Calculated properties

When Li3SeH in Pm-3m (biaxial ε∥ = +1%, (111) plane) is calculated with SG4, the energy relative to the unstrained structure is 0.528 meV per atom and the mean in-plane normal stress in the tension-positive convention is 1.040 GPa.
We ran LDA on CrAl3 in I4/mmm (+1% uniaxial strain along [001]) (remark: not the ground state) and found that its energy relative to the unstrained structure is 0.681 meV per atom and its stress along the uniaxial loading direction (positive for tension) is 1.697 GPa.
When La2Sb in I4/mmm (biaxial ε∥ = +1.2%, (001) plane) is calculated with PET-OMat-S (machine-learned potential), the energy relative to the unstrained structure is 2.232 meV per atom and the mean in-plane normal stress in the tension-positive convention is 0.880 GPa.
When Cd2SSe in R-3m (sheared by +4.5% between the [1-100] and [11-20] axes) is calculated with PBEsol, the energy relative to the unstrained structure is 4.049 meV per atom and the tangential stress is 1.432 GPa.
When GaIn7P2As6 in Pmm2 (biaxial ε∥ = -1%, (001) plane) is calculated with r2SCAN, the energy relative to the unstrained structure is 1.545 meV per atom and the mean in-plane normal stress in the tension-positive convention is -0.901 GPa.
When CsPbI3 in Cmcm (+1.6% biaxial strain in the (001) plane, other dimensions held) is calculated with WC, the energy relative to the unstrained structure is 1.223 meV per atom and the mean in-plane normal stress in the tension-positive convention is 0.441 GPa.
We ran rev-vdW-DF2 on Pt2ZrS6 in C2/m (ε = -1.5% along [010], all other strain components zero) and found that its energy relative to the unstrained structure is 2.611 meV per atom and its stress along the uniaxial loading direction (positive for tension) is -2.684 GPa.
We ran PET-OMAD-S (machine-learned potential) on VTiCSi in P-3m1 (ε = -2.4% along [0001], all other strain components zero) and found that its energy relative to the unstrained structure is 7.486 meV per atom and its stress along the uniaxial loading direction (positive for tension) is -8.594 GPa.